DFT results

Calculations on scandium bismuth selenide (Sc3Bi2Se) (No. 12) with HSE06 yield a DOS within ~0.4 eV of EF of 0.344 states/eV per atom. With PBEsol, we obtain for titanium niobium nitride (Ti5NbN6) (No. 164) a DOS within ~0.4 eV of EF of 0.423 states/eV per atom, a polycrystalline shear modulus in the Voigt-Reuss-Hill approximation of 190.8 GPa, an aggregate Young's modulus Y (VRH) of 473.8 GPa, an elastic modulus C11 of 541.1 GPa, an elastic modulus C12 of 168.3 GPa and an elastic modulus C13 of 204.5 GPa. With WC, we obtain for V3MoW (Cmcm) a DOS within ~0.4 eV of EF of 1.069 states/eV per atom. With r2SCAN+rVV10, we obtain for TiNi4Ga intermetallic (No. 12) (remark: doubtful: the average over energy may be far from the value at the Fermi level itself, and can even change the other way) a DOS within ~0.4 eV of EF of 0.644 states/eV per atom. With PBEsol, we obtain for strontium bismuth selenide (Sr2Bi2Se7) (No. 74) a DOS within ~0.4 eV of EF of 0.276 states/eV per atom. Calculations on Lu2ScSn3O6 (C2/m) with MS-PBEl yield a DOS within ~0.4 eV of EF of 0.125 states/eV per atom. With PBEsol+SOC, we obtain for vanadium titanium molybdenum sulfide (V2TiMoS8) (No. 25) a DOS within ~0.4 eV of EF of 0.527 states/eV per atom, a highest spin moment of any atom of 0.756 Bohr magnetons and a largest magnitude of the atomic orbital moment μL of 0.002 Bohr magnetons. With LDA, we obtain for Cu2InAuSn2 intermetallic (No. 115) a DOS within ~0.4 eV of EF of 0.330 states/eV per atom. Calculations on lanthanum palladium arsenide (LaPd2As2) (No. 69) with WC yield a DOS within ~0.4 eV of EF of 0.346 states/eV per atom. With PBEsol, we obtain for B4N2AsP (No. 6) a DOS within ~0.4 eV of EF of 0.046 states/eV per atom, a polycrystalline shear modulus in the Voigt-Reuss-Hill approximation of 174.3 GPa, an aggregate Young's modulus Y (VRH) of 411.5 GPa, a highest phonon frequency at q = 0 for the cell used in the calculation of 1012 1/cm, a ν_VRH of 0.180 and a Vickers hardness (empirical model) of 26.32 GPa. Calculations on Mg3Cu3S4Te2 (P3m1) (at 4 GPa) with r2SCAN yield a DOS within ~0.4 eV of EF of 0.523 states/eV per atom. Calculations on yttrium zirconium tantalum arsenide (Y4Zr3TaAs4) (No. 12) with r2SCAN yield a DOS within ~0.4 eV of EF of 0.758 states/eV per atom, a highest phonon frequency at q = 0 for the cell used in the calculation of 251.3 1/cm and a formation energy referenced to the I4/mmm phases of YZrAs and YTaAs of 12.36 meV atom⁻¹.